Calculated properties

With DFT (PBE), we obtain for the (010) surface plane of Mo₃Al [Immm] (4.4 Å thick film) an electronic DOS in a window of about ±0.2 eV centered on the Fermi energy of 1.155 states/eV per atom.
Calculations on the (0001) surface plane of MoGaSi [P3₂12] (6.6 Å thick film) with RPBE yield an electronic DOS in a window of about ±0.2 eV centered on the Fermi energy of 0.813 states/eV per atom.
Calculations on a (110) slab of RuNiAl₂ (around 10 angstroms thick, outermost aluminum swapped out for copper) with DFT (PBEsol) yield an electronic DOS in a window of about ±0.2 eV centered on the Fermi energy of 0.790 states/eV per atom, a spin polarisation near the Fermi level of -3.56 % and a largest local magnetic moment (spin contribution) of 0.122 μB.
Calculations on the (110) surface plane of LiZn [Pm3̄m] (12.9 Å thick film) with DFT (PBE) yield an electronic DOS in a window of about ±0.2 eV centered on the Fermi energy of 0.402 states/eV per atom.
With LDA (VWN), we obtain for a (100) slab of PdNi (roughly 13 Å in thickness, a {111} face of the cubic parent, outermost palladium substituted with gold) an electronic DOS in a window of about ±0.2 eV centered on the Fermi energy of 1.526 states/eV per atom, a spin polarisation near the Fermi level of -72.29 % and a largest local magnetic moment (spin contribution) of 0.792 μB.
With DFT (PBEsol), we obtain for the (101̄0) surface plane of Co₂PtSi₆ [P3̄m1] (13.2 Å thick film) (remark: doubtful) an electronic DOS in a window of about ±0.2 eV centered on the Fermi energy of 0.391 states/eV per atom.
Calculations on the (100) surface of CuSe2 [Pnnm] (12.4 Å film) with DFT (PBEsol) yield an electronic DOS in a window of about ±0.2 eV centered on the Fermi energy of 0.479 states/eV per atom.
With r2SCAN+rVV10, we obtain for the (100) surface plane of LaCu₂Si₂ [I4/mmm] (6.2 Å thick film) an electronic DOS in a window of about ±0.2 eV centered on the Fermi energy of 0.493 states/eV per atom.
With DFT (PBEsol), we obtain for ZrTaC₂ [P4/mmm] an electronic DOS in a window of about ±0.2 eV centered on the Fermi energy of 0.289 states/eV per atom.
With DFT (PBE), we obtain for the (001) surface of Al [Fm-3m] (10.1 Å film) an electronic DOS in a window of about ±0.2 eV centered on the Fermi energy of 0.482 states/eV per atom.
With rev-vdW-DF2, we obtain for the (001) surface plane of orthorhombic PtSi (11.8 Å thick film) an electronic DOS in a window of about ±0.2 eV centered on the Fermi energy of 0.278 states/eV per atom.
With DFT (PBEsol), we obtain for the (100) surface plane of ordered PtGe₀.₅Si₀.₅ [Pmma] (9.8 Å thick film) an electronic DOS in a window of about ±0.2 eV centered on the Fermi energy of 0.199 states/eV per atom.
With DFT (PBE), we obtain for the (101̄0) surface plane of LaNiZn [P6̄2m] (18.9 Å thick film) an electronic DOS in a window of about ±0.2 eV centered on the Fermi energy of 0.796 states/eV per atom.
With DFT-LDA, we obtain for a 2D slab of FeI₂ [P3̄m1] (4-layer-thick film) (remark: not the ground state) an electronic DOS in a window of about ±0.2 eV centered on the Fermi energy of 1.298 states/eV per atom, a spin polarisation near the Fermi level of -99.22 % and a largest local magnetic moment (spin contribution) of 3.450 μB.
Calculations on Fe₂Co₂PtNi [Amm2] with DFT (PBEsol) yield an electronic DOS in a window of about ±0.2 eV centered on the Fermi energy of 0.850 states/eV per atom, a spin polarisation near the Fermi level of -57.65 % and a largest local magnetic moment (spin contribution) of 2.773 μB.
Calculations on the (0001) surface plane of hcp Au (17.0 Å thick film) with DFT-LDA yield an electronic DOS in a window of about ±0.2 eV centered on the Fermi energy of 0.320 states/eV per atom.
With r2SCAN+rVV10, we obtain for SrIn₂Al₂ [Imm2] an electronic DOS in a window of about ±0.2 eV centered on the Fermi energy of 0.236 states/eV per atom.
Calculations on a (110) slab of Rh (around 13 angstroms thick, outermost rhodium swapped out for silver) with DFT (PBEsol) yield an electronic DOS in a window of about ±0.2 eV centered on the Fermi energy of 1.136 states/eV per atom.
With DFT (PBE), we obtain for Y₂GaSn₂As [Amm2] an electronic DOS in a window of about ±0.2 eV centered on the Fermi energy of 0.419 states/eV per atom.
With DFT (PBEsol), we obtain for the (010) surface plane of TaIrSi [Pnma] (7.6 Å thick film) an electronic DOS in a window of about ±0.2 eV centered on the Fermi energy of 0.671 states/eV per atom.
Calculations on the (100) surface plane of CaNi₂Ge₂ [I4/mmm] (6.1 Å thick film) with DFT (PBE) yield an electronic DOS in a window of about ±0.2 eV centered on the Fermi energy of 0.521 states/eV per atom.
With DFT (PBEsol), we obtain for the (110) surface of GeNiSi [F-43m] (4.0 Å film) an electronic DOS in a window of about ±0.2 eV centered on the Fermi energy of 0.438 states/eV per atom.
With DFT-LDA, we obtain for CsCl-type HfRu an electronic DOS in a window of about ±0.2 eV centered on the Fermi energy of 0.243 states/eV per atom and an average Fermi velocity of 7.122 10⁵ m/s.
With DFT (PBEsol), we obtain for RuCuAl₄ [R3̄m] an electronic DOS in a window of about ±0.2 eV centered on the Fermi energy of 0.377 states/eV per atom.